Computed values

Neutral Cu on the Si site (CuSi) (5-fold site) in CuPd4Si3Sr2 in P-4m2 (30-atom cell, from the pure elements) was studied in PET-MAD-S 1.6 (machine-learned potential), where its formation energy equals 1.17 eV. A neutral Cl vacancy (site 1 of 3) in Be2Cl3I in Cm (36-atom cell, from the pure elements) was studied in PET-OMat-S+D3(BJ) (machine-learned potential), where its formation energy equals 4.55 eV. Within HSE06, neutral interstitial H (H_i) in C4FeHgN4S4 in I-4 (28-atom cell, from the pure elements) (remark: doubtful: it includes the strain energy of another functional's geometry) is found to have a formation energy of 0.78 eV. Within r2SCAN+D3(BJ), neutral Al on the P site (AlP) (next to 4 Al) in Al3As3In2P2 in Cm (30-atom cell, from the pure elements) (remark: doubtful: it includes the strain energy of another functional's geometry) is found to have a formation energy of 4.13 eV. Within LDA, neutral Zn on the Cd site (ZnCd) in CdS6Zn5 in Cm (48-atom cell, from the pure elements) (remark: doubtful: it includes the strain energy of another functional's geometry) is found to have a formation energy of -0.16 eV. Within r²SCAN, neutral Ta on the W site (TaW) in MoSi8TaW2 in C2/m (36-atom cell, from the pure elements) is found to have a formation energy of -0.13 eV. A neutral Zn vacancy (site 1 of 2) in Mg2Zn3Te5 in I-4m2 (30-atom cell, from the pure elements) was studied in PET-OMat-S+D3(BJ) (machine-learned potential), where its formation energy equals 2.23 eV. Neutral As on the Ni site (AsNi) in AsCaNi2Si in I4mm (25-atom cell, from the pure elements) was studied in LDA (remark: doubtful: it includes the strain energy of another functional's geometry), where its formation energy equals 1.59 eV. The neutral Al self-interstitial (Al_i) in Al12Mo in Im-3 (52-atom cell, Mo-rich) was studied in r2SCAN+SOC (remark: doubtful: it includes the strain energy of another functional's geometry), where its formation energy equals 2.12 eV. A neutral Ag vacancy defect (VAg) (next to 4 Ag, 8 Ba and 2 Pd) in Ag5Ba6Pd in C2/m (36-atom cell, from the pure elements) was studied in PET-MAD-S 1.6 (machine-learned potential), where its formation energy equals 0.55 eV. A neutral Ga vacancy defect (VGa) (site 1 of 3) in CoGa3Y4 in Pmm2 (32-atom cell, from the pure elements) was studied in HSE06 (remark: doubtful: it includes the strain energy of another functional's geometry), where its formation energy equals 1.86 eV. A neutral Ru-on-Al antisite (8-fold site) in RuFe2Al3 in P4/mmm (24-atom cell, from the pure elements) was studied in r²SCAN, where its formation energy equals 0.56 eV. A neutral H interstitial in WMo2Se2Te4 in P-6m2 (36-atom cell, from the pure elements) was studied in MACE-MPA-0 (machine-learned potential) (remark: doubtful: it includes the strain energy of another functional's geometry), where its formation energy equals 0.32 eV. A neutral Se vacancy defect (VSe) (site 3 of 4) in NaSe8Ti5 in C2/m (28-atom cell, from the pure elements) was studied in GGA-PBEsol, where its formation energy equals 3.35 eV. Neutral interstitial O (O_i) in CHf2Rh6 in Fm-3m (36-atom cell, from the pure elements) was studied in GGA-PBEsol, where its formation energy equals 0.35 eV. Within HSE06, a neutral N vacancy defect (VN) (site 3 of 5) in C2N5Nb6W in P1 (28-atom cell, from the pure elements) (remark: doubtful: it includes the strain energy of another functional's geometry) is found to have a formation energy of 3.86 eV.